First-principles data

Q: What does AM05 give for Bi$_2$O$_6$SrTi in R32, no. 155?
A: The average volume per atom is 16.3 Å³ per atom.